DFT results

Formula & Symmetry & System & Method & Remark & Result \\
\hline
Cs4MgS3 & P-1, no. 2 & (010) facet & r²SCAN+rVV10 & about 0.8 eV less on a face of like energy & semilocal electron affinity 1.13 eV; semilocal ionisation energy 3.21 eV \\
BiSiS3 & R-3, no. 148 & - & rev-vdW-DF2 & - & net magnetic moment 0.00 μB/atom \\
Ni7Pt4Te & I4/mmm & - & r²SCAN & the magnetic order is undecided & largest atomic moment 0.93 μB; magnetisation 0.45 T; size of the spin polarisation at Fermi level 56 %; lead of parallel spins over the best other order 0.0 meV per magnetic atom \\
yttrium tritelluride & Cmcm, no. 63 & - & r²SCAN+rVV10 & - & volume 30.1 Å³/atom \\